Computed values

With PBE+D3(BJ), we obtain for 1T-SnSSe a hole mass (harmonic mean over directions) of 0.693 m_e, a shear modulus (Hill average) of 21.66 GPa, a Young's modulus (Hill average) of 54.01 GPa, an elastic constant C11 of 114.5 GPa and an elastic constant C12 of 30.94 GPa.
Calculations on Mg3ZnO4 (Cmmm) with LAK (remark: doubtful) yield a hole mass (harmonic mean over directions) of 1.579 m_e.
With LDA, we obtain for Se (P3_121) (ε_biax = -0.75% in the (0001) plane) (remark: doubtful: the gap is so narrow that the bands may be inverted) a hole mass (harmonic mean over directions) of 0.179 m_e. In the lab, unstrained Se (trigonal, P3121) shows a hole mass of 1.4 m_e (density-of-states).
Calculations on 6H-ZnSe with PBEsol yield a hole mass (harmonic mean over directions) of 0.236 m_e. In experiments on ZnSe (F-43m), the hole mass is 0.6 m_e (density-of-states).
Calculations on Mg3ZnS3Se (Pmm2) (ε_biax = -2% in the (001) plane) with PBEsol (remark: doubtful) yield a hole mass (harmonic mean over directions) of 0.842 m_e.
Calculations on CsLiSO (P3m1) (same cell size and shape as RbLiSO) with r²SCAN (remark: doubtful) yield a hole mass (harmonic mean over directions) of 4.726 m_e.
With PBEsol, we obtain for Pb6SeTe5 (P-3m1) (remark: doubtful) a hole mass (harmonic mean over directions) of 0.107 m_e.
With LDA, we obtain for BAl3As4 (Amm2) (ε_biax = -1.5% in the (100) plane) a hole mass (harmonic mean over directions) of 0.255 m_e.
Calculations on AgNbO2S (Ima2) with PBEsol yield a hole mass (harmonic mean over directions) of 0.749 m_e.
Calculations on HfZrTi2O8 (C222) (+3% strain along [010], no Poisson relaxation) with r²SCAN (remark: doubtful) yield a hole mass (harmonic mean over directions) of 3.266 m_e.
Calculations on Si2GeO6 (C222) ((001)-plane biaxial strain: +1.6%, cell clamped out of plane) with BLYP (remark: doubtful) yield a hole mass (harmonic mean over directions) of 2.829 m_e.
With PBE, we obtain for HfSi2N4 (R3m) (ε_biax = -1% in the (11-20) plane) (remark: doubtful) a hole mass (harmonic mean over directions) of 1.124 m_e.
Calculations on ZrCl4 (P2/c) with PBE+D3(BJ) (remark: doubtful) yield a hole mass (harmonic mean over directions) of 1.868 m_e.
With rev-vdW-DF2, we obtain for ZnGeO2 (P4mm) (same cell size and shape as SnGeO2) (remark: doubtful) a hole mass (harmonic mean over directions) of 0.959 m_e.
With PBEsol, we obtain for YAlN2 (C2/m) a hole mass (harmonic mean over directions) of 1.030 m_e.
With PBEsol, we obtain for In2AlGaS6 (P-6m2) a hole mass (harmonic mean over directions) of 0.811 m_e.
With r²SCAN, we obtain for HfPN3 (Amm2) (remark: doubtful) a hole mass (harmonic mean over directions) of 0.894 m_e.
Calculations on Mg6SSe4Te (P3m1) with LDA yield a hole mass (harmonic mean over directions) of 0.492 m_e.
Calculations on Sc2O3 (R-3c) (under 6 GPa pressure) with PBE (remark: doubtful) yield a hole mass (harmonic mean over directions) of 1.375 m_e.
Calculations on InScSi2O7 (C2) with r²SCAN yield a hole mass (harmonic mean over directions) of 2.435 m_e.
Calculations on Zn4TeSe3 (P-43m) (at 8 GPa) with PBEsol+D3 yield a hole mass (harmonic mean over directions) of 0.218 m_e.
With vdW-DF-cx, we obtain for SrPbTi2O6 (P4/mmm) (remark: doubtful) a hole mass (harmonic mean over directions) of 1.422 m_e.
With AM05, we obtain for aluminate sodalite Cd4Al6O12S (remark: doubtful) a hole mass (harmonic mean over directions) of 5.334 m_e.
Calculations on InGa2AlO6 (R3) with AM05 (remark: doubtful) yield a hole mass (harmonic mean over directions) of 1.647 m_e.
Calculations on Al2ZrO5 (Cmcm) with PBEsol yield a hole mass (harmonic mean over directions) of 1.127 m_e.
With PW91, we obtain for HfMoO5 (Pm) (ε_biax = +0.75% in the (001) plane) a hole mass (harmonic mean over directions) of 1.999 m_e.
With r²SCAN, we obtain for Sn2Ge2SeTe3 (Cm) (+1.6% strain along [001], no Poisson relaxation) a hole mass (harmonic mean over directions) of 0.201 m_e.
Calculations on Sc3GaH12 (R-3m) with r²SCAN (remark: doubtful) yield a hole mass (harmonic mean over directions) of 0.606 m_e.
Calculations on Sn3GeSi2N8 (Imm2) with mBJ yield a hole mass (harmonic mean over directions) of 0.944 m_e.
Calculations on Al2CS (P3m1) (-2.4% biaxial strain in the (11-20) plane, other dimensions held) with SCAN yield a hole mass (harmonic mean over directions) of 0.555 m_e.
With PBEsol, we obtain for Ge2SiN4 (Cc) (at 8 GPa) (remark: doubtful) a hole mass (harmonic mean over directions) of 1.266 m_e.
With PBE, we obtain for Rh2O3(II)-type Al2O3 a hole mass (harmonic mean over directions) of 1.028 m_e.